r²SCAN predicts that GaN (space group P6_3mc) (hexagonal wurtzite, uniaxial [0001] tension superimposed on a constant hydrostatic tensile preload of 2 GPa, other stresses relaxed, stress and strain zeroed after preloading) has an enthalpy per atom at 1% tensile strain relative to zero strain of 1.2 meV atom⁻¹, an enthalpy per atom at 2.5% tensile strain relative to zero strain of 7.9 meV atom⁻¹, an enthalpy per atom at 5% tensile strain relative to zero strain of 30.7 meV atom⁻¹, an enthalpy per atom at 7.5% tensile strain relative to zero strain of 67.1 meV atom⁻¹, an enthalpy per atom at 10% tensile strain relative to zero strain of 114.3 meV atom⁻¹ and an enthalpy per atom at 12.5% tensile strain relative to zero strain of 168.5 meV atom⁻¹.
r²SCAN gives TiN (space group Fm-3m) (under a constant hydrostatic pressure of 8 GPa, in shear on (110) along [1-10], other stresses relaxed, stress and strain counted from the hydrostatic state) (remark: past the first instability in r2SCAN) an enthalpy of deformation (14% strain in shear) of 142.2 meV atom⁻¹, an enthalpy of deformation (17.5% strain in shear) of 210.0 meV atom⁻¹, an enthalpy of deformation (21% strain in shear) of 281.3 meV atom⁻¹, an enthalpy of deformation (24.5% strain in shear) of 352.9 meV atom⁻¹ and an enthalpy of deformation (28% strain in shear) of 422.7 meV atom⁻¹.